Calculated properties

titanium vanadium manganese boride (TiV3Mn4B4) (space group Amm2) / PBEsol / average distance between Ti and its 15 nearest neighbours 2.560 Å